Computed values

Compound  Space group  System  Method  Remark  Result
Sn2CuAu  P-3m1, #164  -  LAK  -  density of states within about 0.2 eV of the Fermi energy 0.290 states/eV per atom; average Fermi velocity 12.15 10⁵ m/s
NbTi9  P-6m2, #187  +3% uniaxial strain along [0001]  SCAN  -  density of states within about 0.2 eV of the Fermi energy 1.118 states/eV per atom
TiCu2Ni  F-43m, #216  -  DFT-PBEsol  -  density of states within about 0.2 eV of the Fermi energy 0.870 states/eV per atom; average Fermi velocity 3.225 10⁵ m/s
NiTlCs2F6  Fm-3m, #225  at 15 GPa  DFT (LDA)  -  density of states within about 0.2 eV of the Fermi energy 0.139 states/eV per atom; spin polarization ratio near the Fermi energy 96.50 %; largest local spin magnetic moment μ_spin 0.987 μB
Pd3Pt3GeSi2  Amm2, #38  +2.4% biaxial strain in the (001) plane, other dimensions held  rSCAN  -  density of states within about 0.2 eV of the Fermi energy 0.214 states/eV per atom; energy difference ΔE with respect to the unstrained lattice 18.68 meV atom⁻¹; average of the two in-plane principal stresses (tension taken as positive) 7.767 GPa
InPt2YAs  P4/nmm, #129  -  DFT-PBEsol  -  density of states within about 0.2 eV of the Fermi energy 0.602 states/eV per atom
Fe2CoNi  P4/mmm  +1% biaxial strain in the (001) plane  DFT (LDA)  -  density of states within about 0.2 eV of the Fermi energy 1.569 states/eV per atom; average Fermi velocity 2.124 10⁵ m/s; spin polarization ratio near the Fermi energy 38.61 %; largest local spin magnetic moment μ_spin 1.769 μB; energy difference ΔE with respect to the unstrained lattice 2.114 meV atom⁻¹; average of the two in-plane principal stresses (tension taken as positive) 3.328 GPa
Co5RuTaTi  Pmm2, #25  -  LAK  -  density of states within about 0.2 eV of the Fermi energy 0.862 states/eV per atom
AlCu3Pd3Fe  P-4m2, #115  -  optB86b-vdW  -  density of states within about 0.2 eV of the Fermi energy 0.607 states/eV per atom; spin polarization ratio near the Fermi energy -62.47 %; largest local spin magnetic moment μ_spin 3.040 μB
L12 Zn3Ti  Pm-3m, #221  -  rSCAN  -  density of states within about 0.2 eV of the Fermi energy 0.770 states/eV per atom; average Fermi velocity 3.726 10⁵ m/s
hexagonal TaB2  -  -  DFT-PBEsol  -  density of states within about 0.2 eV of the Fermi energy 0.339 states/eV per atom; average Fermi velocity 8.627 10⁵ m/s
AuNaCl2  Amm2, #38  -  DFT-PBE  -  density of states within about 0.2 eV of the Fermi energy 0.084 states/eV per atom
Cr2SSe  P3m1, #156  -  PW91  -  density of states within about 0.2 eV of the Fermi energy 0.685 states/eV per atom; average Fermi velocity 2.865 10⁵ m/s; spin polarization ratio near the Fermi energy 99.99 %; largest local spin magnetic moment μ_spin 3.430 μB
TiBiO3  Pm-3m, #221  -  PW91  -  density of states within about 0.2 eV of the Fermi energy 0.463 states/eV per atom
Sn2CGe  Pm, #6  -  DFT-r2SCAN  doubtful  density of states within about 0.2 eV of the Fermi energy 0.347 states/eV per atom
osbornite (TiN)  -  -  RPBE  -  density of states within about 0.2 eV of the Fermi energy 0.438 states/eV per atom; average Fermi velocity 6.869 10⁵ m/s
Pt2GeSi  Pmn21  -  DFT-PBE  -  density of states within about 0.2 eV of the Fermi energy 0.234 states/eV per atom
AlGaAs2  P4/mmm, #123  -  DFT (LDA)  -  density of states within about 0.2 eV of the Fermi energy 0.490 states/eV per atom; average Fermi velocity 6.883 10⁵ m/s
AlTi2N  P6_3/mmc, #194  -  DFT-r2SCAN  -  density of states within about 0.2 eV of the Fermi energy 0.456 states/eV per atom
VNb3N4  Pm-3m, #221  -  revPBE  -  density of states within about 0.2 eV of the Fermi energy 0.555 states/eV per atom; largest local spin magnetic moment μ_spin 1.334 μB
FeSc2Hf  P4/mmm, #123  on the lattice of HfTi2Fe  DFT-r2SCAN  -  density of states within about 0.2 eV of the Fermi energy 0.763 states/eV per atom; average Fermi velocity 3.393 10⁵ m/s
ZnNi2Mg  Fm-3m, #225  on the lattice of MgNi2Sn  DFT-PBEsol  -  density of states within about 0.2 eV of the Fermi energy 0.650 states/eV per atom; average Fermi velocity 4.379 10⁵ m/s; C11 53.13 GPa; C12 73.17 GPa; C44 55.22 GPa; largest local spin magnetic moment μ_spin 0.000 μB
ReWSe4  P-6m2, #187  -  DFT (LDA)  -  density of states within about 0.2 eV of the Fermi energy 0.558 states/eV per atom
MoWCr2N4  P3m1, #156  -3% biaxial strain in the (0001) plane  DFT-PBE  -  density of states within about 0.2 eV of the Fermi energy 0.522 states/eV per atom; energy difference ΔE with respect to the unstrained lattice 39.95 meV atom⁻¹; average of the two in-plane principal stresses (tension taken as positive) -24.25 GPa